Calculated properties

ωB97X-D3(BJ) gives the transition state of the gas-phase protolysis CrO2Cl2 + (CH3)3CNH2 → CrO2((CH3)3CNH)Cl + HCl (singlet pathway) a r_H–Cl (forming bond) of 1.63 Å and a forming-bond H-Cl Mayer BO of 0.53.